Formula, Space group, Theory, Absorption of a small sphere in water (400 to 700 nm) [μm²/μm³], Absorption of a small sphere in water (700 to 1350 nm) [μm²/μm³]
CaCu₄Ga₈, "I4/mmm, #139", DFT-r2SCAN, 8.6, 2.3
ErRhSn, P-62m, DFT-r2SCAN, 12, 6.1
Ti₃MoGa₂C₂, "P3m1, #156", DFT-r2SCAN, 12, 4.5
Ti₄N₃, "I4/mmm, #139", DFT-r2SCAN, 20, 4.9
GdNiSb₂, "P4/nmm, #129", DFT-r2SCAN, 18, 6.1
MgVRuRh, "F4̄3m, #216", DFT-r2SCAN, 7.6, 2.4
ZrTa₃B₄, "Pmm2, #25", DFT-r2SCAN, 14, 4.6
Mg₄Au₃Bi, "R3̄m, #166", DFT-r2SCAN, 16, 2.7
Mg₂Au₃Zn₄, "C2/m, #12", DFT-r2SCAN, 12, 2.7
Sr₂Pd₃Ag, "P6₃/mmc, #194", DFT-r2SCAN, 20, 6.2
CaYAu₅Ga₂, "P4/mmm, #123", DFT-r2SCAN, 18, 5.0
Ca₂Au₄Zn₃Sn, "P4̄m2, #115", DFT-r2SCAN, 23, 3.4
SrPtAl₃, "Pnma, #62", DFT-r2SCAN, 17, 6.6
Y₃Mg₃PtZn₂, "P6̄2m, #189", DFT-r2SCAN, 28, 5.7
Ca₂Au₄In₃, "Cmce, #64", DFT-r2SCAN, 21, 3.1
LaAlSi₂, "P3̄m1, #164", DFT-r2SCAN, 12, 6.6